Calculated properties

formula	space group	case	theory	remark	result
amorphous InGaO_x (In/Ga = 1/1)	-	In atom (bonded to 5 O; 3.47 Å from the defect) at an O vacancy (charge +2; the missing O was bonded to 1 In and 2 Ga; nearest metals Ga at 2.3 Å, Ga at 2.3 Å, Ga at 2.6 Å, Ga at 2.8 Å and In at 3.1 Å)	LAK on r2SCAN geometries	such values missed their lab check, which had only other elements; a learned potential made the glass	quadrupole coupling C_Q of ¹¹⁵In 206 MHz
substitutional hydrogen on an oxygen site, H_O, in amorphous indium gallium zinc oxide (In:Ga:Zn = 1:4:1)	-	-	HSE06 (relaxed in HSE06)	a learned potential made the glass; not checked against measurements	standard deviation over sites of the reaction energy per H of filling the vacancy from H2 gas (charge 0 when empty and +1 when filled, Fermi level at the conduction band minimum) 0.38 eV; standard deviation over sites of the reaction energy per H of filling the vacancy from H2 gas (charge +2 when empty and +1 when filled, Fermi level at the conduction band minimum) 0.41 eV
Cu2O(100) with 5.6 bridging OH per nm² (a model of copper's native oxide)	-	reaction O-H* + HfCl4 → O-HfCl3* + HCl at a full inhibitor layer of butylphosphonic acid (bound by BuPO3H2 + OH* → PC4H10O3* + H2O; 5.6 per nm²), less one molecule per cell,, 1.43 nm² cell	HSE06-D3(BJ)//r2SCAN+rVV10	not checked against measurements; from a constrained structure, not a true saddle; the reference layer relaxed to a lower form; the true top may be higher	transition-state energy (relative to the separated reactants) 0.68 eV; activation barrier (from the adsorbed state) 1.28 eV; shift of the transition-state energy by the inhibitor (inhibited less uninhibited surface, each at its best site) 1.60 eV
dried amorphous SiO2 substrate with exposed, strained silicon sites and 1.4 × 10¹⁴ free OH groups per cm²	-	O atom (bonded to C and Al, and to Si of the surface) of intact adsorbed AlMe2(OiPr), coverage 0.69 × 10¹⁴ cm⁻²	PBEsol ΔSCF on r2SCAN+rVV10 geometries	not checked against measurements; one small patch, and a learned potential made the glass; the surface is metastable, as it has a lower form; at best metastable, as a reacted form is lower	core-level O 1s binding-energy shift (relative to O bonded to C and Al in gaseous AlMe2(OiPr)) 1.97 eV
bare NiSi(010), in the setting Pnma, whose b is the shortest axis	-	Si atom (in ClH2Si; bonded to 2 H and Cl, and to Si of the surface) of reacted SiH2Cl2 (split into ClH2Si (on Ni and Si) and Cl (on Si)), coverage 0.89 per nm²	r2SCAN on r2SCAN+rVV10 geometries	the thin slab distorts; the surface is metastable, as it has a lower form; other products may be lower	Bader charge of Si (ground state) 1.75 e; Bader charge of Si (with the core hole, counting its charge) 0.91 e; adsorbate's gain of Bader electrons with the core hole (which overstates the charge transfer) 0.88
diffusion of the Si vacancy along the (103)[010] symmetric tilt grain boundary in C11b MoSi2	-	-	RPBE	not checked against measurements	migration barrier (along [010]) 0.98 eV; migration barrier (along [-301]) 1.61 eV; migration barrier in the easiest direction minus the bulk's 0.45 eV; migration barrier in the easiest direction minus the bulk's, plus the segregation energy -1.33 eV
acetone adsorbed on Ru(0001), with a full layer of H in fcc hollows	-	coverage 0.99 per nm², reacted: C3H7O (with H from the surface, on Ru)	vdW-DF2	not checked against measurements; other products may be lower	reactive adsorption energy from the gas (negative if exothermic) -0.70 eV
fluorinated monoclinic HfO2(-111), with 18.3 F per nm²	-	reaction Hf* + F* + CH4(g) → Hf(CH3)* + HF(g) at a top Hf atom (originally bonded to already come out onto the surface, 6.3 Å from its site, and has 6 F), in a rebuilt form of the surface, 1.31 nm² cell	RPBE//r2SCAN+rVV10	not checked against measurements; the surface has many rebuilt forms, and lower ones may exist; the surface is metastable, as it has a lower form	reaction energy of the ligand's uptake 2.32 eV
Ir(SiH3)(CO)4⁺ → SiH3⁺ + Ir(CO)4 (gas phase)	-	-	ωB97M-V//ωB97X-D3(BJ)	not checked against measurements	dissociation energy at 0 K 3.20 eV
amorphous InGaZnO4 with 6.9 × 10¹⁴ OH groups/cm²	-	reaction O-H* + SnMe4 → O-SnMe3* + CH4 (first ligand exchange), in-plane supercell area of 1.16 nm²	RPBE//r2SCAN+rVV10	not checked against measurements; one patch of a glass that a learned potential made	adsorption energy before reaction (negative if bound) 0.50 eV; reaction energy (from the separated reactants to the separated products) -0.42 eV; reaction energy (from the separated reactants to the adsorbed products, before desorption) 0.09 eV; desorption energy of the gaseous product -0.51 eV
a free-standing (100) film of 6 cation layers cut from polar orthorhombic (Pca21) ZrO2	-	polar axis c, bare	HSE06 on r2SCAN+rVV10 geometries	not checked against measurements	surface energy (mean of both faces) 1.37 J/m²; energy relative to the bulk monoclinic (P21/c) phase 430.4 meV per cation; energy of the crystal that it was cut from relative to the bulk monoclinic (P21/c) phase 62.7 meV per cation; magnitude of the difference between its faces' vacuum levels 0.00 eV
NH3 on Rh(111) with 2.0 preadsorbed CH2CHCH2 per nm²	-	in-plane cell area 1.01 nm²	r2SCAN+rVV10//rev-vdW-DF2	the same calculation in rev-vdW-DF2 missed its lab check on clean surfaces; the slab's lower magnetic state isn't used	adsorption energy (negative if bound) -1.02 eV; change in adsorption energy from the clean surface (positive if weaker) 0.24 eV
beta-Ga2O3	C2/m	In on Ga's site, octahedral Ga site, neutral	r²SCAN	-	displacement of In from the lattice site 0.04 Å
amorphous In-Ga-Zn-O (In:Ga:Zn = 2:1:1)	-	O atom (bonded to 2 In, 1 Ga and 1 Zn; 3.38 Å from the defect) at interstitial H (charge -1; as a hydroxyl; nearest metals Ga at 2.3 Å, Zn at 2.5 Å, In at 2.7 Å, In at 2.8 Å and Zn at 2.8 Å)	LAK on r2SCAN geometries	such values missed their lab check; a learned potential made the glass; it may ionize in a larger cell; metals trap two of the electrons, and in HSE06 such forms are almost never as stable as charge +1; includes a lasting rearrangement of the glass	quadrupole coupling C_Q of ¹⁷O -3.30 MHz
(001)-oriented SrTiO3/SrZrO3 perovskite superlattice	-	1 and 1 cation planes in turn, stress-free, space group Pc, pseudocubic axes a ≤ b, single domain at 0 K and fixed strain	PBEsol	the same calculation in r2SCAN+rVV10 missed its lab check; the cell is polar, so this may be a frozen ferroelectric's response; omits the quantum motion that keeps real SrTiO3 non-polar	mean static permittivity 49.7; static permittivity normal to the layers 57.4; static permittivity along a 45.9; static permittivity along b 45.9; static permittivity along c 57.4
atomic Cl adsorbed on bare C54-TiSi2(001)	-	coverage of 0.64 × 10¹⁴ cm⁻²	optB88-vdW	the clean slab may have lower forms; the thin slab distorts; the surface is metastable, as it has a lower form; a bond of the surface opens	shortest bond from adsorbate Cl to surface Ti 2.48 Å
clean Si0.25Ge0.75(001)-(2×1) surface	-	reaction AsH3(g) → AsH2* + H* (dissociative adsorption) at the two atoms of one dimer (bare Si and bare Si), A = 2.51 nm² per surface cell	RPBE//r2SCAN+rVV10	not checked against measurements; one random arrangement of the alloy	adsorption energy before reaction (negative if bound) -0.38 eV; reaction energy (from the separated reactants to the product) -1.78 eV
adsorbate-free W (110) facet	-	Si atom (in C5H15N2Si; bonded to 2 N and C, and to 2 W of the surface) of reacted SiMe2(NMe2)2 (split into C5H15N2Si (on W) and CH3 (on W)), coverage 0.88 × 10¹⁴ cm⁻²	RPBE ΔSCF on r2SCAN+rVV10 geometries	not checked against measurements; other products may be lower	core-level Si 2p3/2 binding-energy shift (relative to Si bonded to 2 N and 2 C in gaseous SiMe2(NMe2)2, after adding the adsorbate-free surface's work function) -0.94 eV
initially bare C-type (bixbyite) Y2O3(111) after 2-for-1 substitution of Cl for O at 1.5 O sites per square nanometer	-	reaction O(surface) + 2 HCl(g) → 2 Cl(surface) + H2O(g), surface area of 1.94 nm² per cell	RPBE//r2SCAN+rVV10	not checked against measurements	mean reaction energy (from zero up to this coverage) -2.89 eV; mean reaction energy (from 0.5 per nm² up to this coverage) -2.83 eV
gaseous W(NH2)⁻	-	anion of: amidotungsten	ωB97M-V//ωB97X-D3(BJ)	-	ground-state spin multiplicity 5
MgO	Fm-3m	Pb incorporated on the Mg sublattice	HSE06	spin-orbit coupling matters here, and is left out; a charge may not be stable; the host's gap may be too narrow	transition level above valence band (+2/+1) 2.89 eV; transition level below conduction band (+2/+1) 3.65 eV; transition level above valence band (+1/0) 3.10 eV; transition level below conduction band (+1/0) 3.44 eV
Zr	P63/mmc	O migration by the interstitial mechanism, in the fastest direction, nearly isotropic, under 1 bar each of H2O and H2, as if the solution stayed dilute and no compound formed	PBEsol + harmonic transition-state theory on rescaled r2SCAN geometries and vibrations	the same calculation in r2SCAN missed its lab check on diffusivities; beyond the dilute limit, so only a formal value	log10 of the permeability in atoms/(m s) (100 °C) 38.4; log10 of the permeability in atoms/(m s) (400 °C) 30.4; log10 of the permeability in atoms/(m s) (800 °C) 26.9
intermediate in the aqueous oxidation of the Si-Si bond of Si(OH)F-Si on an edge of a ten-atom cage cut from silicon and capped with H, as on a (100) face (a cluster model of silicon) by H2O2	-	3 further explicit waters, etchant at 1 mol/L, multistep oxidation; at this point: adduct	ωB97M-V/SMD//B3LYP-D4	-	Si-Si Wiberg bond order (bond to the leaving group) 0.87; intrinsic atomic orbital charge on the central Si 1.17 e; intrinsic atomic orbital charge on the leaving Si -0.04 e
monoclinic (P21/c) Hf0.5Zr0.5O2 with Mg on 3.12% of the cation sites and compensating vacancies on 1.56% of the O sites	-	clamped to the polar phase's (111) plane at -2% biaxial strain, in its own lowest orientation, one quasi-random Zr16Hf15MgO63 cell	r2SCAN+rVV10	not checked against measurements; the monoclinic phase is strongly distorted	energy relative to the polar Pca21 film 11.4 meV per formula unit